{"formula": "C", "sg": "Fd-3m", "case": "Ba on C's site, charge -2, no free-carrier scattering, 1e20 defects/cm³", "xc": "r²SCAN + T-matrix and Boltzmann transport", "remark": "this method missed its lab check on dopants that give free carriers", "suppression of the phonon thermal conductivity at 300 K [%]": 84, "300 K thermal resistivity rise due to defects [m K/kW]": 2.3}
{"formula": "monoclinic HfO2", "sg": "P21/c", "case": "B on Hf's site, charge +3, B relaxed off the site, like an interstitial beside a vacancy, no free-carrier scattering, 1e20 defects/cm³, averaged over directions", "xc": "HSE06 (partly with r²SCAN force constants) + T-matrix and Boltzmann transport", "remark": "the same calculation in r2SCAN missed its lab check on dopants that give free carriers; the defect's scattering is probably a little low; the host's anharmonic force constants fit less well than usual", "suppression of the phonon thermal conductivity at 300 K [%]": 31, "300 K thermal resistivity rise due to defects [m K/kW]": 34}